Computed values

Crystal, Case, Theory, Remark, ΔE_B(S 2p) relative to the perfect crystal [eV], "Initial-state component of the sulfur 2p XPS chemical shift, referenced to the defect-free host [eV]", Final-state contribution to the S 2p core-level shift relative to the perfect crystal [eV]
2H-tungsten disulphide, "complex of substitutional Mo on the W site and interstitial H, 2H polytype, at the measured lattice, charge -1, atom: S with 1 H at 1.45 Å, 2 W at 2.42 to 2.43 Å and 1 Mo at 2.73 Å, 1.4 Å from the defect", r2SCAN ΔSCF, "such values missed their lab check, which had only other elements", -0.14, -0.18, 0.04